DFT results

At the AM05 level, Fe6GaGe [P4/mmm] shows a net moment of 1.69 μB per atom. According to DFT-LDA, AgNb2B6 [P6/mmm] has an energy of formation of -0.25 eV per atom. At the DFT (PBEsol) level, L21 MnCu2Sb shows a lowest optical phonon at the zone centre (negative if imaginary) of 115.5 cm⁻¹. According to HSE03+SOC, Sc2SiTe [No. 166] (biaxially strained by +1% in the (10-10) plane) has a density of states within about 0.2 eV of the Fermi level of 0.133 states/eV per atom, an energy relative to the unstrained cell of 1.915 meV/atom and a mean in-plane stress, positive in tension of 1.318 GPa. According to DFT (PBEsol), MnAg8 [No. 139] (remark: not the ground state) has a volume of 16.5 Å³ per atom. At the GFN1-xTB (tight binding) level, ordered Si0.5Sn0.5 [No. 186] shows a lowest optical phonon at the zone centre (negative if imaginary) of 21.88 cm⁻¹. According to rev-vdW-DF2, rock-salt LaS [Fm-3m] has a density of states within about 0.4 eV of the Fermi level of 0.548 states/eV per atom. According to DFT (r2SCAN), Co3NiAl4 [Im-3m] has a net moment of 0.21 μB per atom. According to mBEEF, CaNi4O8 [R-3m] (+0.5% biaxial strain in the (0001) plane) has a largest spin moment on one atom of 1.634 μB. At the DFT (PBEsol) level, 1:2 ordered perovskite barium calcium tantalate (shear strain of +3% between the [1-100] and [11-20] directions) shows a calculated smallest direct gap of 3.428 eV. At the r2SCAN+D3(BJ) level, SiC3N4 [No. 6] shows an energy of formation of 0.21 eV per atom. At the DFT (PBEsol) level, SiO2 [I-42d] shows a mean electronic relative permittivity of 2.238, a long-wavelength refractive index (mean over directions) of 1.496 and a birefringence (extraordinary less ordinary index) of 0.004. When SiO2 (amorphous) is measured, the electronic permittivity is 2.13. When SiO2 (quartz (amethyst), P3121) is measured, the size of the birefringence is 0.009 (single crystal). When SiO2 (quartz) is measured, the refractive index is 1.544 (white light). According to DFT (PBEsol), L12 MnNi3 [Pm-3m] (-0.8% biaxial strain in the (001) plane) has a lowest optical phonon at the zone centre (negative if imaginary) of 221.6 cm⁻¹. At the DFT (r2SCAN) level, W2MoGeC4 [No. 156] (biaxially strained by -1% in the (11-20) plane) shows a lattice constant a of 3.160 Å, a lattice constant c of 11.41 Å, a density of 9.730 g/cm³, a mean distance to the nearest neighbour of 1.982 Å, a shortest distance from C to its first shell of neighbours of 1.937 Å and a longest distance from C to its first shell of neighbours of 2.082 Å. At the HSE12 level, Ca2Pt2Sn [Immm] shows a calculated band gap of 0.00 eV. According to mBJ, SrLaNO [No. 160] has a mean electron mass of 0.77 electron masses.